Compound; Space group; System; Method; Remark; Energy relative to the Pmm2 ordering with 0% unlike pairs [meV/atom]
Nb2WReS8; Pmm2, #25; Pmm2 order with 57% unlike pairs; PET-OMat-S (machine-learned potential); doubtful: it includes the strain energy of another functional's geometry; -101.0
TiNiPt2AlGa; Pmm2; Pmm2 order with 50% unlike pairs; optPBE-vdW; doubtful: it includes the strain energy of another functional's geometry; -4.489